DFT results

BeAg2I4 [I-42m] by GFN1-xTB (tight binding) (remark: without LO-TO splitting) => highest-frequency Γ mode without LO–TO splitting 523 1/cm
RhPtZnCd [Pmmm] by PBEsol (remark: doubtful) => mean Fermi speed 6.409 10⁵ m/s
CdHgVO4 [Cm] by HSE06 => net magnetic moment μ 0.14 μB/atom
TiTaC [R3m] by HSE06 => D(E) averaged from about 0.2 eV below to about 0.2 eV above EF 0.495 states/eV per atom, mean Fermi speed 4.958 10⁵ m/s